Computed values

crystal	symmetry	system	method	remark	result
diamond cubic Si	Fd-3m	interstitial N, in its lowest form at each charge	HSE06	a charge isn't stable at this strain	ε(0/-1) − E_VBM at -2% (001) biaxial strain, lowest-energy orientation 1.236 eV
zinc blende Si0.5Ge0.5	-	vacancy–vacancy complex (Va_Ge–Va_Si), an ordered alloy, in its lowest form at each charge	HSE06	the spin is unsure; it may have changed its form; a charge isn't stable at this strain; not checked against measurements	ε(-1/-2) − E_VBM at -2% (001) biaxial strain, lowest-energy orientation 0.998 eV